First-principles data

FeCoB₂ [Pmn2₁, No. 31]; DFT (r2SCAN); bulk modulus B_0 263 GPa